Calculated properties

orthorhombic La-Fe-Ir compound La₄FeIr₅ (space group Pmna, No. 53) by DFT (r2SCAN) → calculated density 11.99 g/cm^3, decomposition energy (negative if stable) 63 meV atom⁻¹, cohesion energy 6.25 eV atom⁻¹, DOS at the Fermi level 0.78 per eV per atom
delta′-dititanium nitride(001) surface by DFT (r2SCAN) → surface energy σ 2.06 J/m²
rhombohedral Bi₂₆ThSe₁₉S₃(0001) surface (space group R3, No. 146) by DFT (r2SCAN) → Ead (intact H₂O, r2SCAN) -0.66 eV
tetragonal SrPbSeS (space group P4/mmm, No. 123) by r2SCAN+rVV10 → calculated density 5.98 g/cm^3, decomposition energy (negative if stable) 19 meV atom⁻¹, cohesion energy 4.27 eV atom⁻¹
Rb3YF6 (space group Ia-3), (110) surface by r2SCAN+rVV10 → surface energy σ 0.44 J/m²
TlTaO3 (space group P4mm) by hybrid DFT (HSE06) → calculated band gap 1.64 eV
trigonal AlSiCN (space group P3m1, No. 156) by hybrid DFT (HSE06) → calculated band gap 1.98 eV
tetragonal Cu₂SiF₆ (space group I4/m, No. 87) by r2SCAN+U → ΔEf -2.38 eV atom⁻¹